Simulation summary

PET-MAD-S 1.6 (machine-learned potential) run on Sn7Ge5Si2 in Cm finished: Debye temperature derived from elastic moduli = 251.4 K
LDA run on ω-Ti finished: Debye temperature derived from elastic moduli = 458.2 K; vs experiment: Ti (α, P63/mmc): Debye temperature 420 K (calorimetric)
PBEsol run on MoSn2 in No. 70 finished: Debye temperature derived from elastic moduli = 341.0 K
MACE-MPA-0 (machine-learned potential) run on Al3S4 in No. 215 finished: Debye temperature derived from elastic moduli = 358.2 K
r²SCAN run on CoCuSnTe4 in No. 74 finished: Debye temperature derived from elastic moduli = 230.2 K
PBEsol run on ordered In0.8Al0.2P0.2Sb0.8 in No. 160 finished: Debye temperature derived from elastic moduli = 213.1 K
r²SCAN run on Ir4Nb3Ru5 in No. 47, lattice fixed to that of Nb3Ru5Co4 finished: Debye temperature derived from elastic moduli = 519.0 K
r²SCAN run on MoRe4Ta2 in No. 12 finished: Debye temperature derived from elastic moduli = 382.2 K